DFT results

r²SCAN+rVV10 run on clean (110) surface of molybdenum, reaction HfCl4 → HfCl3* + Cl* at a full inhibitor layer of ethanol (bound by EtOH → C2H5O* + ½ H2; 5.9 per nm²), less one molecule per cell,, lateral cell area: 1.54 nm² (remark: not checked against measurements; the inhibitors move aside, over an unknown barrier; the reference layer relaxed to a lower form) finished: E(adsorbed products) − E(separated reactants) = -0.97 eV